Simulation summary

Ca6PtAu5 [Cmmm] by DFT (r2SCAN) => states at the Fermi level per eV per atom of its element (Ca 3d) 0.66, states at the Fermi level per eV per atom of its element (Pt 5d) 0.12, states at the Fermi level per eV per atom of its element (Au 5d) 0.043
AuSiF6 [P-1] by DFT (r2SCAN) => bulk modulus 30 GPa
Sr$_3$NiAs$_2$ [No. 62] by r2SCAN+rVV10 => plasma frequency 0.30 eV, rms Fermi velocity 1.35 ×10⁵ m/s, resistivity times mean free path 814 ×10⁻¹⁶ Ω m², lowest plasma frequency 0.14 eV, highest plasma frequency 0.44 eV, resistivity times mean free path along best axis 395 ×10⁻¹⁶ Ω m²
C$_{16}$H$_{16}$N$_2$O$_4$ [No. 2] by r2SCAN+rVV10 shifted to the HSE06 gap => refractive index at long wavelengths 1.80, electronic permittivity 3.25, refractive index at 589 nm 1.86, birefringence at long wavelengths 0.447, birefringence at 589 nm 0.518, Abbe number 18